Simulation summary

formula  case  functional  remark  QTAIM charge of Kr [e]  maximum atomic displacement of the glass [Å]  strain energy of the glass network [eV]
amorphous phase of HfSiO₄  one Kr atom, TS at one cell's bottleneck, 2 Hf/5 Si/7 O ring, center 2.26 Å from nearest undisplaced glass atom, min. contact Kr–O 2.74 Å  r2SCAN+rVV10  a learned potential made the glass  0.02  0.49  0.79
amorphous C₉₆H₅₄ (a-C:H, [H] = 36 at.%)  one Kr atom, at the saddle point of the hop through one cell's limiting aperture, centered 1.49 Å from the closest atom of the undeformed glass, nearest contact Kr–H 1.94 Å  r2SCAN+rVV10  the glass is a bond-switching model  0.02  0.94  1.29
amorphous SiO2  one Kr atom, at one cell's lowest site, centred 3.57 Å from the nearest atom of the undisturbed glass, closest contact Kr to O 3.58 Å, at rest  r2SCAN+rVV10  a learned potential made the glass  0.01  0.01  0.00
organosilicate glass (SiCOH) with CH2 as a quarter of its bridges (modelled as Si32C16O48H32)  one Kr atom, at one cell's lowest site, centred 2.76 Å from the nearest atom of the undisturbed glass, closest contact Kr to H 2.89 Å, at rest  r2SCAN+rVV10  the glass is a bond-switching model  0.01  0.17  0.01
a-SiCN:H with 39 at.% H (modeled as Si₃₆N₂₂C₂₈H₅₄)  one Kr atom, at the saddle point of the hop through one cell's limiting aperture, centered 2 Å from the closest atom of the undeformed glass, nearest contact Kr–H 2.26 Å  r2SCAN+rVV10  the glass is a bond-switching model  0.00  0.56  0.39
amorphous SiOCN with 11% H (modelled as Si40O40N18C10H14)  one Kr atom, at one cell's lowest site, centred 2.99 Å from the nearest atom of the undisturbed glass, closest contact Kr to H 3.00 Å, at rest  r2SCAN+rVV10  the glass is a bond-switching model  0.01  0.97  -0.01
amorphous organosilicate dielectric (SiCOH) averaging 0.33 methyl groups per silicon atom (simulated as Si₃₀C₁₀O₅₅H₃₀)  one Kr atom, guest stationary in the most stable position of one cell, its centre 3.23 Å from the nearest atom of the empty glass, nearest guest–host pair Kr–H at 3.25 Å  r2SCAN+rVV10  the glass is a bond-switching model  0.01  0.04  0.00
phosphosilicate glass with one P to eight Si (modelled as Si32P4O74)  one Kr atom, at one cell's lowest site, centred 3.26 Å from the nearest atom of the undisturbed glass, closest contact Kr to O 3.29 Å, at rest  r2SCAN+rVV10  the glass is a bond-switching model  0.01  0.05  0.01